Simulation summary

[MACE-MPA-0 (machine-learned potential)] CoPtNi3 (I4mm), (110) surface, 3.6 Å film: surface energy σ = 2.06 J/m^2
[PET-OMat-S (machine-learned potential)] TiFeP (No. 62), (0 0 1) surface, 13.4 Å thick layer: surface energy σ = 2.43 J/m^2
[DFT-LDA] CaPdBN (P4/nmm), (100) surface, 9.3 Å film (remark: doubtful: it includes the strain energy of another functional's geometry): surface energy σ = 1.50 J/m^2
[GGA-PBEsol] Pd13Sn2 (No. 2), (0 1 0) surface, 11.9 Å thick layer: surface energy σ = 1.73 J/m^2
[GGA-PBEsol] In4PAs3 (No. 166), (11-20) surface, 4.0 Å thick layer: surface energy σ = 0.54 J/m^2
[HSE03] NiSn3 (P63/m), (10-10) surface, 12.2 Å film (remark: doubtful: it includes the strain energy of another functional's geometry): surface energy σ = 0.40 J/m^2
[r2SCAN+rVV10] RuIr (Pmma), (001) surface, 9.4 Å film (remark: doubtful: it includes the strain energy of another functional's geometry): surface energy σ = 3.40 J/m^2
[r2SCAN+SOC] CuInSn2 (No. 123), (1 1 0) surface, 6.8 Å thick layer: surface energy σ = 0.25 J/m^2
[HSE] MgNi2Si2 (No. 139), (1 0 0) surface, 7.6 Å thick layer (remark: doubtful: it includes the strain energy of another functional's geometry): surface energy σ = 1.38 J/m^2
[HISS] Mg6PtAg2 (P-3m1), (10-10) surface, 16.2 Å film (remark: doubtful: it includes the strain energy of another functional's geometry): surface energy σ = 0.98 J/m^2
[PET-OMAD-S (machine-learned potential)] Sc6CN2 (No. 12), (1 0 0) surface, 6.9 Å thick layer: surface energy σ = 1.09 J/m^2
[r2SCAN+rVV10] Ni3Ge2 (No. 166), (0001) surface, 6.1 Å thick layer: surface energy σ = 1.68 J/m^2
[PET-OMat-S+D3(BJ) (machine-learned potential)] CdZnS2 (No. 31), (1 0 0) surface, 3.9 Å thick layer: surface energy σ = 0.48 J/m^2
[rigid-ion Morse (force field)] BaAl2Ti2O8 (No. 147), (10-11) surface, 8.2 Å thick layer: surface energy σ = 1.05 J/m^2
[HSEsol+SOC] Sc6RuP2 (No. 189), (10-10) surface, 6.2 Å thick layer (remark: doubtful: it includes the strain energy of another functional's geometry): surface energy σ = 1.05 J/m^2
[PET-MAD-S 1.6 (machine-learned potential)] CdZn3S2Te2 (No. 156), (11-20) surface, 6.2 Å thick layer: surface energy σ = 0.35 J/m^2
[GGA-PBEsol] tetragonal CrB (I41/amd), (100) surface, 4.3 Å film: surface energy σ = 4.50 J/m^2
[SG4] YWO4 (No. 15), (0 1 0) surface, 16.4 Å thick layer (remark: doubtful: it includes the strain energy of another functional's geometry): surface energy σ = 0.76 J/m^2
[HSE] ZrTiAs2 (No. 186), (11-20) surface, 5.5 Å thick layer (remark: doubtful: it includes the strain energy of another functional's geometry): surface energy σ = 1.48 J/m^2
[r2SCAN+D3(BJ)] Rb2NaRuF6 (No. 225), (1 1 0) surface, 6.0 Å thick layer (remark: doubtful: the reference from which the result counts may be unsound): surface energy σ = 0.51 J/m^2
[MACE-MPA-0 (machine-learned potential)] Ba6PdAg5 (No. 65), (0 1 0) surface, 16.7 Å thick layer: surface energy σ = 0.34 J/m^2
[HSE] Rb3Na2AuSb2 (No. 166), (11-20) surface, 11.5 Å thick layer (remark: doubtful: it includes the strain energy of another functional's geometry): surface energy σ = 0.30 J/m^2
[r2SCAN+rVV10] Fr2AgAuCl6 (No. 139), (1 0 0) surface, 3.6 Å thick layer (remark: doubtful: it includes the strain energy of another functional's geometry): surface energy σ = 0.22 J/m^2
[mBEEF] YMn2B2 (No. 139), (1 0 0) surface, 6.9 Å thick layer (remark: doubtful: it includes the strain energy of another functional's geometry): surface energy σ = 1.83 J/m^2